CaMoO3 in Imma, #74 was studied in r2SCAN, where its maximum atomic magnetic moment μ_max equals 0.86 μ_B, its saturation magnetization equals 0.00 T, its absolute DOS spin polarization at EF equals 0.0 % and its energetic preference for ferromagnetism over the lowest-lying alternative ordering equals -101 meV per magnetic atom.

Na2PdH3 in Pmmm, #47 was studied in r2SCANh, where its atomic volume equals 14 Å³/atom.

Within r2SCAN+rVV10, GaNbBr6 in R-3, #148 is found to have a calculated density of 4.49 g/cc, an energy relative to competing phases of 142 meV/atom and an atomization energy per atom of 3.20 eV per atom.

NiAs-type IrSn in P6_3/mmc, #194 (nonmagnetic calculation) was studied in r2SCAN, where its calculated density equals 13.30 g/cc, its atomization energy per atom equals 5.45 eV per atom and its electronic density of states at the Fermi level N(EF) equals 0.368 per eV per atom.

Within PBE, HfW8Ga in P4mm, #99 is found to have a calculated density of 17.29 g/cc, an energy relative to competing phases of 103 meV/atom, an atomization energy per atom of 7.62 eV per atom and an electronic density of states at the Fermi level N(EF) of 0.43 per eV per atom.

Within r2SCAN+U, Sc3V2F15 in Pm, #6 is found to have a net spin moment of 0.0 μ_B/atom.

Fe3Cl8 in P2/m was studied in r2SCAN+rVV10, where its maximum atomic magnetic moment μ_max equals 3.76 μ_B, its saturation magnetization equals 0.00 T, its absolute DOS spin polarization at EF equals 0.0 % and its energetic preference for ferromagnetism over the lowest-lying alternative ordering equals -4 meV per magnetic atom.

CuCoO3 in R32, #155 was studied in r2SCANh, where its maximum atomic magnetic moment μ_max equals 1.02 μ_B, its saturation magnetization equals 0.53 T and its energetic preference for ferromagnetism over the lowest-lying alternative ordering equals 37 meV per magnetic atom.

Within r2SCAN+rVV10, TaBe4C3 in R-3m, #166 is found to have a net spin moment of 0.0 μ_B/atom.

Within r2SCAN linear response, Monte Carlo, Ba4Fe6O13 in I-43m is found to have a T_N (linear response) of 939 K.

V5O6 in C2/m, #12 was studied in r2SCAN, where its net spin moment equals 0.0 μ_B/atom.

Rb2CaOsO6 in Fm-3m, #225 was studied in PBE, where its atomic volume equals 15 Å³/atom.

MnV2Br6 in Pnn2, #34 was studied in r2SCAN+rVV10, where its calculated density equals 4.65 g/cc and its atomization energy per atom equals 3.68 eV per atom.

CeZn6Al3 in Cmmm, #65 was studied in r2SCAN, where its atomic volume equals 17 Å³/atom.

Within r2SCAN+U, NaCdMoF6 in P-31c, #163 is found to have a ΔEf of -2.7 eV per atom.

LaCdPO in P4/nmm was studied in r2SCAN, where its computed Eg equals 1.7 eV.

Na2ZrF6 in Fddd was studied in HSE06, where its computed Eg equals 9.1 eV.

Ti4WOsPd2 in P4/mmm, #123 was studied in PBE, where its calculated density equals 10.33 g/cc, its atomization energy per atom equals 6.15 eV per atom and its electronic density of states at the Fermi level N(EF) equals 0.77 per eV per atom.

Within HSE06, ordered MnSe0.4S0.6 in R3m, #160 is found to have a net spin moment of 0.0 μ_B/atom.

Measurements on NaNO2 (Imm2) find an optical gap of 3.14 eV (293 K). NaNO2 in Imm2 was studied in r2SCAN, where its computed Eg equals 2.9 eV.

Within PBE, RbNaSe in Pnma, #62 is found to have a net spin moment of 0.0 μ_B/atom.

KGeTaO5 in Pna2_1, #33 was studied in HSEsol, where its computed Eg equals 5.8 eV.

Na3AlAs2 in Ibam was studied in HSE06, where its computed min. direct gap equals 1.75 eV.

Lu2BiO2 in I4/mmm, #139 was studied in r2SCAN, where its K0 equals 81 GPa.